DFT results

[r²SCAN+D3(BJ)] monoclinic TiTa3SSe7 (space group Pm, monoclinic): average distance from the Ta site to its 6 nearest neighbors = 2.577 Å
[rev-vdW-DF2] monoclinic TaPtS4 (space group P2/m, monoclinic): average distance from the Ta site to its 6 nearest neighbors = 2.472 Å
[rev-vdW-DF2] monoclinic Hf2TaSe6 (space group C2/m, monoclinic): average distance from the Ta site to its 6 nearest neighbors = 2.618 Å
[r²SCAN+D3(BJ)] monoclinic ordered Nb0.5Ta0.5S1.75Te0.25 (space group Pm, monoclinic): average distance from the Ta site to its 6 nearest neighbors = 2.494 Å